DFT results

With r²SCAN, we obtain for La2RuIr3Sb4 (space group P-4m2) an interband contribution to ε_2 at 0.5 eV of 30, an interband contribution to ε_2 at 0.75 eV of 26, an interband contribution to ε_2 at 1 eV of 21, an interband contribution to ε_2 at 1.25 eV of 20, an interband contribution to ε_2 at 1.5 eV of 20 and an interband contribution to ε_2 at 2 eV of 18.